DFT results

Q: What does DFT (LDA) give for the (010) surface of LiZrNbCu (Pmm2) (10.9 Å film)?
A: The WF is 3.66 eV.

Task: estimate the DFT-PBEsol result for a slab model of the (001) surface of CoFe (approx. thickness: 8 Å, orientation: {110} (parent cubic basis), substitution: Cu for outermost Fe).
Answer: WF 4.92 eV

Task: estimate the PBE+D3(BJ) result for In3GaTeSe3 (P3m1).
Answer: a-axis lattice constant 4.045 angstrom and c-axis length 16.60 angstrom

Task: estimate the DFT-PBE result for the (100) surface of SiGeO4 (Cmmm) (12.3 Å film).
Answer: ⟨d_NN⟩ 1.791 angstrom, height difference between the highest and lowest nuclei in the film 11.90 angstrom and closest atom–atom distance 1.708 angstrom

Q: What does DFT-r2SCAN give for the α-cristobalite-like CO2(100) surface (P4_12_12, No. 92) (6.0 Å slab)?
A: The ⟨d_NN⟩ is 1.284 angstrom, the height difference between the highest and lowest nuclei in the film is 5.314 angstrom and the closest atom–atom distance is 1.179 angstrom.

Q: What does DFT-PBEsol give for orthorhombic Ru2Pt (Immm, No. 71)?
A: The a-axis lattice constant is 2.694 angstrom, the unit-cell parameter b is 3.785 angstrom, the c-axis length is 8.160 angstrom, the ρ_calc is 15.86 g/cm3, the ⟨d_NN⟩ is 2.638 angstrom and the closest atom–atom distance is 2.629 angstrom.

Task: estimate the DFT (LDA) result for the NaTl-type NaIn(001) surface (9.3 Å slab).
Answer: average DOS within approximately ±0.2 eV of the Fermi level 0.542 states/eV per atom

Q: What does vdW-DF-cx give for a sheet of AuBr (P42/ncm) (3 layers) (remark: doubtful)?
A: The harmonic mean of the directional hole effective masses is 0.501 m₀.

Task: estimate the PET-MAD-S 1.6 (machine-learned potential) result for trigonal ordered Hg0.5Zn0.5S0.75Se0.25 (P3m1, No. 156).
Answer: cell volume per atom 23.6 Å³ per atom

Task: estimate the DFT (LDA) result for a 2D sheet of monoclinic ordered Zr0.5Ti0.5SeTe (Pm, No. 6) (2-layer stack).
Answer: energy of cleavage 0.35 J/m^2

Q: What does DFT-PBEsol give for the monoclinic ZrO2(001) surface (5.2 Å slab)?
A: The ionization potential is 7.13 eV.

Task: estimate the SCAN result for the (010) surface of Al4P3As (Cm) (9.8 Å film).
Answer: electron affinity (EA) 4.68 eV